Calculated properties

first intermediate in the aqueous cleavage of the Hf-O bond of Hf(OH)3-OTi(OH)3 (a cluster model of doped or mixed HfO2) by HCl, 3 further explicit waters, etchant at 1 mol/L, its parts already together, a path on which the metal first binds the new group; at this point: with the bond whole and a new group other than water on the metal by B3LYP-D4/C-PCM => angle between the newly formed bond and the leaving-group bond 85 °
TiO2(001) (anatase, hydroxylated, terminal OH at 4.7 nm⁻²), C atom (in C2H6Ga; bonded to 3 H and Ga; one of 2 alike) of the adsorbed product of the step O-H* + GaMe3 → O-GaMe2* + CH4, 0.78 nm⁻² coverage by PBEsol ΔSCF on r²SCAN+rVV10 geometries (remark: its lab check passed, but had no case like this; the real surface's full reconstruction is left out; the product may have lower forms) => C 1s binding energy (referenced to the vacuum level of the adsorbate-free surface, calibrated to one measured line) 288.72 eV
zinc blende SiGe, Pt_{Si}, an ordered alloy, charge +1, spin 1/2, about C3v symmetry, nucleus: Ge with 4 Si at 2.40 to 2.41 Å, 6.12 Å from the atom with the most spin, mean of 3 alike by HSE (remark: sensitive to the k-mesh; the isotropic part lacks core polarization) => a_iso(⁷³Ge) -3.98 MHz, anisotropic ⁷³Ge hyperfine coupling constant b (A∥ = a + 2b) -0.90 MHz
monoclinic HfO2 (P21/c), In on Hf's site next to interstitial Cu, in its lowest form at each charge by DD-r²SCAN (remark: not checked against measurements) => relaxation volume of the defect with charge 0 8.2 Å³, slope of the defect formation energy versus biaxial strain in the (001) plane (tensile positive) for charge state 0 -140 meV/%, dE_f/dε (uniaxial stress ∥ [100], tensile ε > 0, q = 0) -61 meV/%
beta-Ga2O3, Be_{Ga}–Si_{Ga} center, charge +1, spin 1/2, on the Ga site with 4 O at a mean 1.84 Å and the Ga site with 4 O at a mean 1.84 Å, about Cs symmetry, nucleus: Ga with 4 O at 1.83 to 1.89 Å, 4.37 Å from the atom with the most spin by HSE (remark: the isotropic part lacks core polarization) => ⁶⁹Ga A-tensor eigenvalue of least magnitude -2.41 MHz, ⁶⁹Ga A-tensor eigenvalue of intermediate magnitude -2.86 MHz, largest-magnitude principal value of the ⁶⁹Ga hyperfine tensor -3.15 MHz
reaction Ni(CH2CHCH2)(Cp)* + H* → Ni(Cp)* + CH3CHCH2* on Al/Ni-terminated NiAl(110) precovered with 10.7 H per nm², 0.94 nm² of surface per periodic cell by optB88-vdW//rev-vdW-DF2 (remark: the same calculation in rev-vdW-DF2 missed its lab check on clean surfaces' barriers; the path may rise further; only an estimate, as no saddle converged) => activation barrier with respect to the separately adsorbed reactants 0.25 eV
In-Ga-Zn oxide (amorphous, 3:2:1 metal atomic ratio), O atom (bonded to 2 In and 1 Ga; 3.23 Å from the defect) at interstitial H (charge +1; as a hydroxyl; nearest metals In at 2.5 Å, Zn at 2.5 Å, Zn at 2.8 Å, In at 2.9 Å and In at 3.0 Å) by r²SCAN (remark: such values missed their lab check; a learned potential made the glass) => nuclear quadrupole coupling constant C_Q of ¹⁷O 4.64 MHz, quadrupolar asymmetry parameter ηQ 0.40
a bilayer of H-WSeTe (Te-W-Se from the bottom) on H-WSeTe (Se-W-Te from the bottom) in AbA BaB stacking, sites lettered from the bottom, anions in capitals by optB86b-vdW (remark: not checked against measurements; sensitive to the choice of valence shells) => interlayer separation measured between the facing planes of atoms 3.456 Å
Rh(acac)(cod) adsorbed on Rh(100), acac: acetylacetonate, cod: 1,5-cyclooctadiene by detailed balance with unit sticking on r²SCAN+rVV10//rev-vdW-DF2 (remark: the same calculation in rev-vdW-DF2 missed its lab check on binding energies; some starts fell apart, so it may be short-lived) => log10 k_des (s⁻¹) at 200 °C -23.5, log10 k_des (s⁻¹) at 300 °C -15.9, log10 k_des (s⁻¹) at 400 °C -10.7
amorphous indium-zinc oxide (1:2 In:Zn), O atom (bonded to 2 In and 2 Zn at 1.96 to 2.24 Å), sample 4, generated by quenching, no defect introduced by LAK on r²SCAN geometries (remark: such values missed their lab check; a learned potential made the glass) => nuclear quadrupole coupling constant C_Q of ¹⁷O -1.59 MHz
SiH3Cl(ads) → SiH3(ads) + Cl(ads) on Si-terminated tetragonal MoSi2(112), N(CH3)2-precovered at 4.0 nm⁻², 1.24 nm² of surface per periodic cell by rev-vdW-DF2 (remark: this method missed its lab check on clean surfaces' barriers; the barrier may be too low, as DFT didn't follow the whole path) => activation energy from the adsorbed reactant 1.47 eV, transition-state energy relative to the gas-phase reactant 1.16 eV
unmodified cobalt (0001), ordered monolayer of the carboxylic acid C13H23F3O2 (R-COOH → RCOO* + ½ H2, R = 12,12,12-trifluorododecyl), coverage 3.81 molecules nm⁻², 1 per surface cell by rev-vdW-DF2 (remark: not checked against measurements; uncertain by about 0.2 μB) => spin moment change Δms of the FM slab on coating -0.1 μB per molecule
step Ir(cyclo-C(CH2)CHCHCHCH)* → Ir* + cyclo-C(CH2)CHCHCHCH* on Ir(211) + 3.7 O/nm², 1.09 nm² of surface per periodic cell by optB88-vdW//rev-vdW-DF2 (remark: the same calculation in rev-vdW-DF2 missed its lab check on clean surfaces' barriers; the barrier may be far too high, as the path may not begin at the reactant's lowest pose; the layer rearranges into a higher form than its reference, and a lower one may exist; DFT didn't follow the whole path) => activation energy from the adsorbed reactant 1.82 eV, Ea,rev (from separately adsorbed products) 1.33 eV
cubic Y2O3 (Ia-3), Al_{Y}–N_{O} center, charge -1, on the Y site with 6 O at 2.25 to 2.33 Å, atom: Al with 3 O at 1.87 to 1.94 Å and 1 N at 1.91 Å, part of the defect by r²SCAN ΔSCF (remark: such values missed their lab check, which had only other elements) => Al 2p core-level binding energy shift relative to substitutional Al on the Y site in charge state 0 -0.88 eV, initial-state component of the Al 2p XPS chemical shift, referenced to aluminum substituting for yttrium in the 0 charge state -0.68 eV, final-state component of the Al 2p CLS (vs. Al_Y with q = 0) -0.20 eV
rock-salt MgO:(Al,N) with 1 Al_Mg and 1 N_O in 16 formula units, lowest-energy configuration found, zero stress, space group I4mm, pseudocubic axes with a ≤ b ≤ c by PBEsol on r²SCAN+rVV10 geometries (remark: this method missed its lab check) => ion-clamped dielectric constant in the a direction 3.30, optical dielectric constant along the b axis 3.28, high-frequency relative permittivity parallel to the c axis 3.28
6-atom Zn nucleus on a Ti(0001) substrate, most favorable adsorption geometry found, cluster unreacted with the surface by GGA-PBEsol (remark: the same calculation in r2SCAN+rVV10 missed its lab check; a larger cell may hold a lower, longer shape; the program warned about an electronic state; the slab's magnetism may be an artefact) => average adatom–adatom binding energy per atom of the cluster, isolated-adatom reference (positive = attractive) 0.13 eV, single-atom removal energy, referenced to an isolated adatom on the surface 0.21 eV, E_f/atom, referenced to the bulk metal -0.41 eV, cohesive energy per atom of the adsorbed cluster, including its bonding to the surface, vs. free atoms (positive = bound) 1.99 eV, energy required to break up into separate 4- and 2-atom clusters on the surface 0.35 eV, energy required to break up into separate 3- and 3-atom clusters on the surface 0.36 eV